Simulation summary

formula & case & theory & remark & ground-state Bader charge of N [e] & Bader charge of N with the core hole (hole charge included) [e] & adsorbate Bader electron gain in the core-hole state (overstates charge transfer) \\
\hline
Si3N4(0001) (β phase, NH2: 6.0 nm⁻², NH: 6.0 nm⁻²) & N atom (in F5H5HfN3W; bonded to 3 H and Hf; donating an H bond to F, donating an H bond to N) of the adsorbed product of the step Hf-N-H* + WF6 → Hf-N-WF5* + HF (earlier: HfCl4 binds at N-H and loses Cl as HCl, then NH3 replaces the grafted group's Cl with NH2, releasing HCl (three times)), surface concentration Γ = 0.67 nm⁻² & r²SCAN on r²SCAN+rVV10 geometries & the product may have lower forms & -1.31 & -1.30 & 0.19 \\